First-principles data

Be1 P1 Rb1 (No. 194); PET-OMAD-S (machine-learned potential); isotropic shear modulus μ (Hill approximation): 35.19 GPa; isotropic Young's modulus in the Voigt–Reuss–Hill (VRH) scheme: 82.61 GPa; elastic stiffness constant C<sub>11</sub>: 120.3 GPa; elastic stiffness constant C<sub>12</sub>: 17.37 GPa; elastic stiffness constant C<sub>13</sub>: 9.72 GPa; elastic stiffness constant C<sub>33</sub>: 76.22 GPa
Al1 C4 Ta2 Ti1 (No. 10); PET-MAD-S 1.6 (machine-learned potential); isotropic shear modulus μ (Hill approximation): 180.2 GPa; isotropic Young's modulus in the Voigt–Reuss–Hill (VRH) scheme: 442.6 GPa; Poisson's ratio from the Hill-averaged bulk and shear moduli: 0.228; polycrystalline longitudinal elastic wave velocity v<sub>l</sub>: 7.322 km/s; aggregate shear-wave velocity V<sub>S</sub>: 4.347 km/s; elastic Debye temperature θ<sub>D</sub>: 653.4 K
Br2 Cs2 O1 Rb2 (No. 139); MACE-MPA-0 (machine-learned potential); isotropic shear modulus μ (Hill approximation): 5.91 GPa; isotropic Young's modulus in the Voigt–Reuss–Hill (VRH) scheme: 15.42 GPa; elastic stiffness constant C<sub>11</sub>: 27.14 GPa; elastic stiffness constant C<sub>12</sub>: 4.57 GPa; elastic stiffness constant C<sub>13</sub>: 6.27 GPa; elastic stiffness constant C<sub>33</sub>: 29.85 GPa
GaNbO4 (I-4); MACE-MPA-0+D3(BJ) (machine-learned potential); isotropic shear modulus μ (Hill approximation): 5.40 GPa; isotropic Young's modulus in the Voigt–Reuss–Hill (VRH) scheme: 13.95 GPa; elastic stiffness constant C<sub>11</sub>: 31.15 GPa; elastic stiffness constant C<sub>12</sub>: -7.66 GPa; elastic stiffness constant C<sub>13</sub>: 6.60 GPa; elastic stiffness constant C<sub>33</sub>: 29.66 GPa
Mg2 N4 Si1 Sn1 (No. 121); PET-OMAD-S (machine-learned potential); isotropic shear modulus μ (Hill approximation): 79.66 GPa; isotropic Young's modulus in the Voigt–Reuss–Hill (VRH) scheme: 203.3 GPa; elastic stiffness constant C<sub>11</sub>: 208.9 GPa; elastic stiffness constant C<sub>12</sub>: 139.0 GPa; elastic stiffness constant C<sub>13</sub>: 109.1 GPa; elastic stiffness constant C<sub>33</sub>: 227.8 GPa
ZnHfN2 (I41/amd); PET-OMat-S (machine-learned potential); isotropic shear modulus μ (Hill approximation): 89.92 GPa; isotropic Young's modulus in the Voigt–Reuss–Hill (VRH) scheme: 231.2 GPa; relative total energy (P3m1 phase taken as zero): 69.97 meV atom⁻¹; Poisson's ratio from the Hill-averaged bulk and shear moduli: 0.285; polycrystalline longitudinal elastic wave velocity v<sub>l</sub>: 5.546 km/s; aggregate shear-wave velocity V<sub>S</sub>: 3.040 km/s
Ga1 In1 Se2 Te2 Zn1 (No. 5); MACE-MPA-0 (machine-learned potential); isotropic shear modulus μ (Hill approximation): 16.94 GPa; isotropic Young's modulus in the Voigt–Reuss–Hill (VRH) scheme: 43.23 GPa; largest normal-mode wavenumber at the simulation cell's Brillouin-zone center: 205.2 cm⁻¹; excess enthalpy over a mechanical mixture of C2 ZnIn<sub>2</sub>Te<sub>2</sub>Se<sub>2</sub> and C2 ZnGa<sub>2</sub>Te<sub>2</sub>Se<sub>2</sub>: 4.758 meV atom⁻¹; Poisson's ratio from the Hill-averaged bulk and shear moduli: 0.276; polycrystalline longitudinal elastic wave velocity v<sub>l</sub>: 3.243 km/s
BaPdGeSi2 (I4mm); SevenNet-l3i5 (machine-learned potential); isotropic shear modulus μ (Hill approximation): 22.61 GPa; isotropic Young's modulus in the Voigt–Reuss–Hill (VRH) scheme: 61.22 GPa; elastic stiffness constant C<sub>11</sub>: 105.5 GPa; elastic stiffness constant C<sub>12</sub>: 55.08 GPa; elastic stiffness constant C<sub>13</sub>: 54.32 GPa; elastic stiffness constant C<sub>33</sub>: 90.71 GPa
In1 Li1 Pd1 Ti1 (No. 216); PET-OMAD-S (machine-learned potential); isotropic shear modulus μ (Hill approximation): 44.81 GPa; isotropic Young's modulus in the Voigt–Reuss–Hill (VRH) scheme: 118.4 GPa; elastic stiffness constant C<sub>11</sub>: 139.2 GPa; elastic stiffness constant C<sub>12</sub>: 95.69 GPa; elastic stiffness constant C<sub>44</sub>: 72.33 GPa; Poisson's ratio from the Hill-averaged bulk and shear moduli: 0.321
NaSr2LaS4 (P2/m); PET-OMAD-S (machine-learned potential); isotropic shear modulus μ (Hill approximation): 25.42 GPa; isotropic Young's modulus in the Voigt–Reuss–Hill (VRH) scheme: 65.51 GPa; Poisson's ratio from the Hill-averaged bulk and shear moduli: 0.289; polycrystalline longitudinal elastic wave velocity v<sub>l</sub>: 4.771 km/s; aggregate shear-wave velocity V<sub>S</sub>: 2.601 km/s; elastic Debye temperature θ<sub>D</sub>: 292.6 K
In2 O5 Se1 Sr3 (No. 123); SevenNet-0 (machine-learned potential); isotropic shear modulus μ (Hill approximation): 15.07 GPa; isotropic Young's modulus in the Voigt–Reuss–Hill (VRH) scheme: 42.22 GPa; elastic stiffness constant C<sub>11</sub>: 118.6 GPa; elastic stiffness constant C<sub>12</sub>: 110.1 GPa; elastic stiffness constant C<sub>13</sub>: 41.28 GPa; elastic stiffness constant C<sub>33</sub>: 74.34 GPa
Br6 Ca2 Cd1 (No. 12); SevenNet-l3i5+D3(BJ) (machine-learned potential); isotropic shear modulus μ (Hill approximation): 7.58 GPa; isotropic Young's modulus in the Voigt–Reuss–Hill (VRH) scheme: 19.45 GPa; largest normal-mode wavenumber at the simulation cell's Brillouin-zone center: 223.5 cm⁻¹; Poisson's ratio from the Hill-averaged bulk and shear moduli: 0.283
SrMg3Ag2 (P6/mmm); PET-OMat-S (machine-learned potential); isotropic shear modulus μ (Hill approximation): 17.67 GPa; isotropic Young's modulus in the Voigt–Reuss–Hill (VRH) scheme: 46.07 GPa; elastic stiffness constant C<sub>11</sub>: 54.97 GPa; elastic stiffness constant C<sub>12</sub>: 25.59 GPa; elastic stiffness constant C<sub>13</sub>: 30.88 GPa; elastic stiffness constant C<sub>33</sub>: 72.49 GPa
ordered Hf<sub>0.5</sub>Ti<sub>0.5</sub>Al (No. 123); PET-MAD-S 1.6 (machine-learned potential); isotropic shear modulus μ (Hill approximation): 61.88 GPa; isotropic Young's modulus in the Voigt–Reuss–Hill (VRH) scheme: 157.4 GPa; elastic stiffness constant C<sub>11</sub>: 163.7 GPa; elastic stiffness constant C<sub>12</sub>: 86.62 GPa; elastic stiffness constant C<sub>13</sub>: 92.88 GPa; elastic stiffness constant C<sub>33</sub>: 163.0 GPa
Bi2 S2 Se1 (No. 71); PET-OMat-S+D3(BJ) (machine-learned potential); isotropic shear modulus μ (Hill approximation): 14.02 GPa; isotropic Young's modulus in the Voigt–Reuss–Hill (VRH) scheme: 37.23 GPa; Poisson's ratio from the Hill-averaged bulk and shear moduli: 0.328; polycrystalline longitudinal elastic wave velocity v<sub>l</sub>: 2.937 km/s; aggregate shear-wave velocity V<sub>S</sub>: 1.486 km/s; elastic Debye temperature θ<sub>D</sub>: 160.8 K
Ti4 W1 (No. 12); EAM (force field); isotropic shear modulus μ (Hill approximation): 50.83 GPa; isotropic Young's modulus in the Voigt–Reuss–Hill (VRH) scheme: 135.7 GPa; Poisson's ratio from the Hill-averaged bulk and shear moduli: 0.335; polycrystalline longitudinal elastic wave velocity v<sub>l</sub>: 5.352 km/s; aggregate shear-wave velocity V<sub>S</sub>: 2.669 km/s; elastic Debye temperature θ<sub>D</sub>: 343.6 K